First-principles data

Task: estimate the DFT (PBEsol) result for GaAl2P3 in C222_1 (remark: without LO-TO splitting).
Answer: highest phonon wavenumber at q = 0 (without LO–TO splitting) 445 1/cm